DFT-HSE06 predicts that V_In near the interface of coherently strained In0.5Ga0.5As on InP(001) (5.1 Å deep in In0.5Ga0.5As, measured from interface 1, 4-fold coordinated by As) (remark: one site in one model; the defect moves or rebonds away from this site) has an integrated spin density in charge state +3 of 0.00 Bohr magnetons and a d_min(As–As) across the vacancy, q = +3 of 2.48 Å.

DFT-HSE06 gives an O vacancy with added 2 F near the interface of monoclinic HfO2(001) on amorphous SiO2 (1.5 Å into the monoclinic HfO2 from interface 1) (remark: one site in one model) an integrated spin density in charge state 0 of 0.00 Bohr magnetons.

DFT-HSE06 gives a Ge dangling bond (backed by two Si and one Ge) with added OH near the interface of SiO2 on relaxed Si0.5Ge0.5(001) (distance from interface 1 into the Si0.5Ge0.5: 0.9 Å) (remark: one site in one model; the passivant also bonds to other atoms; its rebonding leaves an atom further out short of a bond) an integrated spin density in charge state +2 of 0.00 Bohr magnetons.

DFT-HSE06 predicts that C at the Si site near the interface of nitrided SiO2 over 4H-SiC(11-20) (4H-SiC, 2.3 Å in from interface 1, bonding 3 C + 1 N) (remark: one site in one model) has an integrated spin density in charge state -2 of 0.00 Bohr magnetons, a shortest bond distance from the C atom, to a neighboring C, charge state -2 of 1.586 Å and a q_IAO(C), charge state -2 of -0.25 e.

DFT-HSE06 gives interstitial H near the interface of Al2O3 on Ge(001) (7.0 Å into the Ge from interface 2, the lower (001) face of Ge against Al2O3, bonded to 2 Ge at charge +1, bonded to 1 Ge at charge -1) (remark: one site in one model) an integrated spin density in charge state -1 of 0.00 Bohr magnetons, a shortest interatomic distance from the H atom to a bonded neighbour, Ge, charge state -1 of 1.649 Å and a q_IAO(H), charge state -1 of -0.17 e.

DFT-HSE06 predicts that a Si vacancy near the interface of Si4O5N2 on Si(001) (1.0 Å into the Si from interface 1, at a site bonded to 1 O + 3 Si) (remark: one site in one model) has an integrated spin density in charge state -2 of 0.00 Bohr magnetons and a shortest O–Si separation across the vacancy, charge state -2 of 1.75 Å.

DFT-HSE06 predicts that F added to a regular Si-Si bond near the interface of SiO2 on Si-strained Si0.75Ge0.25(001) (distance from interface 1 into the Si0.75Ge0.25: 1.6 Å) (remark: one site in one model) has an integrated spin density in charge state +1 of 0.00 Bohr magnetons, a shortest interatomic distance from the F atom to a bonded neighbour, Si, charge state +1 of 1.790 Å and a q_IAO(F), charge state +1 of -0.47 e.

DFT-HSE06 gives substitutional Ga on an Si site near the amorphous SiO2/amorphous InGaZnO4 interface (a-SiO2 side, 1.0 Å from interface 2, site with 4 O nearest neighbors) (remark: one site in one model) an integrated spin density in charge state -1 of 0.00 Bohr magnetons, a shortest interatomic distance from the Ga atom to a bonded neighbour, O, charge state -1 of 1.814 Å and a q_IAO(Ga), charge state -1 of 1.19 e.

DFT-HSE06 gives an O vacancy with 2 N in place of 2 O beside it near the interface of orthorhombic Hf0.5Zr0.5O2(100) on amorphous SiO2 (d = 0.7 Å from interface 1, in the o-Hf0.5Zr0.5O2 region) (remark: one site in one model; involves a charge at which two N have bonded as N2 or its anion; the defect moves or rebonds away from this site) an integrated spin density in charge state +2 of 0.00 Bohr magnetons.

DFT-HSE06 predicts that Si on N's site with added H near the interface of Si3N4 on the polar faces of GaN (3.9 Å into the GaN from interface 1, the Ga face, (0001), of GaN against Si3N4) (remark: one site in one model; its depth differs with its charge) has an integrated spin density in charge state +1 of 1 Bohr magnetons and a max. Hirshfeld spin per atom (Si, q = +1) of 0.18 Bohr magnetons.

DFT-HSE06 predicts that interstitial H near the interface of SiO2 on Si(001) (model 2) (1.4 Å into the Si from interface 1, bonded to 2 Si at charge +1, bonded to 1 Si at charge -1) (remark: one site in one model) has an integrated spin density in charge state 0 of 1 Bohr magnetons, a shortest interatomic distance from the H atom to a bonded neighbour, Si, charge state 0 of 1.490 Å, a q_IAO(H), charge state 0 of -0.10 e and a max. Hirshfeld spin per atom (Si, q = 0) of 0.53 Bohr magnetons.

DFT-HSE06 predicts that interstitial oxygen near the interface between amorphous Al2O3 and the underlying amorphous InGaZn4O7 (depth of 0.1 Å in amorphous Al2O3 from interface 1, 2 O neighbor(s) in charge state +2, 2 Al and 3 Zn neighbor(s) in charge state -2) (remark: one site in one model; the defect moves or rebonds away from this site) has an integrated spin density in charge state -1 of 1 Bohr magnetons, a shortest interatomic distance from the O atom to a bonded neighbour, Al, charge state -1 of 1.881 Å, a q_IAO(O), charge state -1 of -0.91 e and a max. Hirshfeld spin per atom (O, q = -1) of 0.47 Bohr magnetons.

r2SCAN+rVV10 gives single Br atom on free-standing 1L h-BN with a four-atom vacancy of one N plus its three first neighbours (at the saddle point for passage through the sheet) (remark: bonds of the sheet break open; the top is no saddle, but the path's highest minimum) a magnetic moment from the integrated net spin density of 1 Bohr magnetons, a largest opposing on-site moment, absolute value inside the PAW augmentation sphere of 0.57 Bohr magnetons and a largest site-projected magnetic moment, absolute value within its PAW sphere of 0.57 Bohr magnetons.

DFT-HSE06 predicts that the Cl_Se–V_Se complex with the vacancy across the layer in free-standing monolayer 2H-MoSe2 (remark: may be a broken-symmetry spin state; such sites, shapes and spins missed their lab check) has a net spin magnetic moment (q = 0) of 1 Bohr magnetons.

DFT-HSE06 gives the arsenic vacancy near the interface between HfO2 and Ga-terminated GaAs(001) (depth 4.7 Å into GaAs from interface 1 (top cation-terminated GaAs(001)/HfO2 interface), bonded to 4 Ga) (remark: one site in one model; the defect moves or rebonds away from this site) an integrated spin density in charge state -2 of 1 Bohr magnetons, a d_min(Ga–Ga) across the vacancy, q = -2 of 2.51 Å and a max. Hirshfeld spin per atom (Ga, q = -2) of 0.21 Bohr magnetons.

HSE06-D3(BJ) on r2SCAN+rVV10 geometries predicts that one Ar atom on free-standing monolayer 1H-MoSe2 with O in place of one Se of the upper face (at the saddle point for passage through the sheet) (remark: bonds of the sheet break open; new bonds form within the sheet) has a magnetic moment from the integrated net spin density of 2 Bohr magnetons and a calculated band gap at Γ for a periodic sheet of 81 atoms of 1.02 eV.

DFT-HSE06 predicts that a near-interfacial V_Ge center in a GeO2-on-Ge(001) stack (2.1 Å from interface 1 into the Ge, bonded to 4 Ge atoms) (remark: one site in one model; the defect moves or rebonds away from this site) has an integrated spin density in charge state 0 of 0.00 Bohr magnetons and a d_min(Ge–Ge) across the vacancy, q = 0 of 2.50 Å.

DFT-HSE06 gives the oxygen-vacancy–nitrogen complex near the interface of Al2O3-capped GaN(0001) (Ga-face (0001) GaN/a-Al2O3 interface 1, 0.8 Å into the Al2O3) (remark: one site in one model) an integrated spin density in charge state -1 of 0.00 Bohr magnetons, a shortest interatomic distance from the N atom to a bonded neighbour, Ga, charge state -1 of 1.870 Å and a q_IAO(N), charge state -1 of -1.05 e.

HSE06+D3(BJ) predicts that an O dangling bond (backed by one Hf) with added H near the interface of amorphous HfO2 on monolayer WS2 (distance from interface 1 into the amorphous HfO2: 2.0 Å) (remark: one site in one model) has an integrated spin density in charge state 0 of 0.00 Bohr magnetons.